* WO3 in Pbcn: HSEsol calculated band gap 2.74 eV [measured: WO3 (P21/c): band gap = 2.7 eV]
* FeMo3S4 in P-1: HSE calculated band gap 1.23 eV